transition-state theory on rev-vdW-DF2//r²SCAN+rVV10 predicts that the reaction O-AlMe2* + H2O → O-AlMe(OH)* + CH4 (co-reactant's ligand exchange; following O-H* + AlMe3 → O-AlMe2* + CH4; the grafted Al is bonded to two O and one OH of the surface) on (001) surface of monoclinic HfO$_2$, hydroxylated with 7.6 bridging OH per nm² (simulation cell of area 1.06 nm²) (remark: r2SCAN+rVV10 missed its lab check on barriers; the barrier may be largely the molecule's release from another site) has a log_10 k(400 °C) for barrier crossing by the adsorbed reactant (k in s⁻¹) of 5.8.
r²SCAN gives hafnium incorporated on the ruthenium sublattice in Al$_3$Ru$_2$ [I4/mmm, #139] a net Bader charge of hafnium of 1.08 e, a local magnetic moment on Hf of 0 Bohr magnetons, a relaxation volume ΔV$_{rel}$ of 10.9 Å^3, a d$_{min}$(Hf-Ru) of 2.62 Å and a d$_{min}$(Hf-Al) of 2.76 Å.
HSE06-D3(BJ)//r²SCAN+rVV10 predicts that the reaction NH3(g) + CH3* → NH2* + CH4(g) (exchange with a surface group; the molecule's H atom bonds to the surface group's C atom, and the rest of the molecule stays on the surface) at a surface Ga atom on +1.5% in-plane-strained GaN(10-10) with no spectator adsorbates (H on an adjacent N, 1.35 nm² surface cell) (remark: not checked against measurements) has an adsorption energy before reaction (negative if bound) of -1.62 eV, a reaction energy from separated reactants to separated products of -0.29 eV and a reaction energy to the adsorbed product state, referenced to the separated reactants, before desorption of -0.21 eV.
DD-r²SCAN predicts that interstitial nitrogen in zinc-blende gallium(III) arsenide [F-43m, #216] (total magnetization (μB): 0 for q = +1, 1 for q = 0, metastable minimum for q = +1) (remark: one charge would lose its carrier to a band) has a generalized coordinate change ΔQ, charge states +1/0 of 1.13 amu^½ Å and a largest shift in atomic position between the relaxed +1 and 0 charge states of 0.04 Å.
r²SCAN with a full core hole predicts that an O atom (neighbours In at 2.11 Å (which has 5 O), In at 2.15 Å (6 O), In at 2.23 Å (4 O), In at 2.38 Å (6 O); 1.89 Å from the defect) at an O vacancy (charge 0; the missing O was bonded to 3 In; nearest metals In at 2.1 Å, In at 2.2 Å, In at 2.8 Å, In at 3.6 Å and In at 3.6 Å) in amorphous mixed oxide of indium, gallium and zinc in the atomic proportions 10:1:1 (1 eV broadening, energies calibrated against the measured ZnO peak) (remark: such values missed their lab check; a learned potential made the glass; it may ionize in a larger cell; includes a lasting rearrangement of the glass) has an E$_{onset}$ (O K-edge, σ = 0.25 Mb) of 530.80 eV, a center of gravity of the O K-edge absorption from 528 to 548 eV of 538.39 eV, a position of the 1st of 2 absorption peaks at the O K edge of 533.3 eV and an O K-edge NEXAFS peak energy (2nd peak out of 2) of 539.0 eV.
TASK gives V_O+N near the interface of the La-doped HfO$_2$/SiO$_2$ stack on Si(001) (first SiO$_2$/HfO$_2$ interface (no. 2), 0.2 Å into the amorphous HfO$_2$) (remark: one site in one model; shallow levels aren't counted) a charge state stable for all Fermi levels in the Si band gap of -1 e.
r²SCAN+rVV10 gives a slab model of the orthorhombic Pca21 Hf$_{0.5}$Zr$_{0.5}$O$_2$ (011) surface (free-standing, 8 cation layers) (3 H$_2$O adsorbed per side and 1 H⁺ moved to the negative side from the positive side for every 37 Å², alternately stacked Hf and Zr planes, polar direction parallel to c) (remark: not checked against measurements) a surface stress f$_{xx}$ (x along the 5.25 Å cell edge, tensile > 0) of -0.23 N/m, a surface stress component perpendicular to the 5.25 Å axis (positive in tension) of 1.10 N/m and an absolute value of the shear surface stress τ$_{xy}$ with x parallel to the 5.25 Å lattice vector of 0.12 N/m.
ωB97X-D3(BJ) predicts that the vapor-phase ligand metathesis of TaH$_3$F$_2$ with AlH$_3$ giving TaH$_4$F and AlH$_2$F has a change in entropy from reactants to products at 298 K and 1 bar of 27.9 J/(mol K) and a ZPE correction to ΔH$_{rxn}$ of -2.1 kJ/mol.